Al on the Si site at the (110) twin boundary in MnP-type NiSi (Si-site substitution, d = 1.0 Å from the GB plane, GB area per solute 0.68 nm²) was studied in DFT (r2SCAN) (remark: not checked against measurements), where its segregation energy relative to a substitutional site in bulk NiSi (negative = favorable segregation) equals 0.14 eV.

The reaction Mo(MeCp)(CO)2(NO) → O* + C8H7MoNO2* (Mo(MeCp)(CO)2(NO) = dicarbonyl(methylcyclopentadienyl)(nitrosyl)molybdenum) at a full inhibitor layer of bis(dimethylamino)dimethylsilane (bound by SiMe2(NMe2)2 → SiC4H12N* + C2H6N*; 1.3 per nm²) on clean (110) facet of W (surface cell area 1.48 nm²) was studied in r2SCAN+rVV10 (remark: not checked against measurements; a spectator ligand has slipped on or left its metal; the inhibitors move aside, over an unknown barrier), where its ΔE, separated reactants → adsorbed products equals -3.94 eV.

The reaction OH(surface) + 1/2 Cl2(g) → Cl(surface) + 1/2 O2(g) + 1/2 H2(g) on amorphous HfO2 with an initial OH coverage of 6.7 nm⁻², after substitution of 1.7 OH/nm² by Cl (1.20 nm² supercell) was studied in rev-vdW-DF2//r2SCAN+rVV10 (remark: not checked against measurements; a rebuilt layer, which a real surface needn't reach; one patch of a glass that a learned potential made), where its mean ΔE_rxn from zero up to this coverage equals 1.07 eV.

A surface N atom (bonded to 2 Si, and to Zr of the adsorbate; 0.3 Å below the adsorbate-free surface's top heavy atom; one of 3 alike) beside intact adsorbed ZrCl4 on bare (0001) β-Si3N4 (surface concentration Γ = 0.67 nm⁻²) was studied in r2SCAN ΔSCF on r2SCAN+rVV10 geometries (remark: its lab check passed, but had no case like this; the surface is metastable, as it has a lower form), where its N 1s XPS binding energy referred to the vacuum level of the surface before adsorption and calibrated to a single measured peak equals 402.27 eV, its N 1s CLS relative to the substrate component equals -0.36 eV, its initial-state contribution to the N 1s core-level shift relative to the substrate peak equals -0.04 eV and its final-state (screening) contribution to the N 1s binding energy shift from the substrate line equals -0.32 eV.